Calculated properties

crystal	case	functional	mean Bader charge of Sr [e]	mean Bader charge of Zr [e]	mean Bader charge of O [e]
polar orthorhombic (Pca21) ZrO2 with Sr on 6.25% of the cation sites and compensating vacancies on 3.12% of the O sites	coherent with the (111) plane of the polar phase at -2% biaxial strain, in its own most stable orientation, one SQS supercell (Zr30Sr2O62)	r2SCAN+rVV10	1.60	2.68	-1.35